Calculated properties

crystal  space group  measured  method  remark  formation energy [eV/atom]
BiAsO4 (bismuth arsenate)  I-4  BiAsO4 (phase not stated): formation enthalpy -795.21 kJ/mol (298.15 K)  PBE+D3  doubtful: it includes the strain energy of another functional's geometry  -1.11